First-principles data

Crystal  Space group  Case  Theory  He LVM energy (lowest of 3 modes, fixed host) [meV]  Intermediate ħω of the three localized He modes in a rigid host lattice [meV]  Highest of the three localised-mode energies of helium (frozen host) [meV]
hafnium nitride  Fm-3m, #225  He interstitial, most stable position, He coordination: 4 N + 4 Hf  DFT (r2SCAN)  93  93  93